First-principles data

MACE-MPA-0 (machine-learned potential) run on Sc2InN3 [P-3m1], neutral scandium-site vacancy, +3% biaxial strain in the (0001) plane (cubic {111}), 24-atom supercell, referenced to the pure elements finished: formation enthalpy = 7.09 eV
PBEsol run on WMoN2 [P63/mmc], neutral nitrogen-site vacancy, 32-atom host supercell finished: average outward relaxation of the first-neighbor shell around the defect = -0.015 Å, max. displacement of host atoms = 0.072 Å
PBE+D3(BJ) run on AsI3 [P-31m], sheet, 2-layer slab finished: average distance from each atom to its closest neighbor = 2.870 Å, geometric thickness (center to center of the outermost atoms) = 10.20 Å, mean spacing of neighbouring layers = 6.833 Å
PET-OMAD-S (machine-learned potential) run on L12 PdAu3 [Pm-3m] finished: bulk modulus B = 172 GPa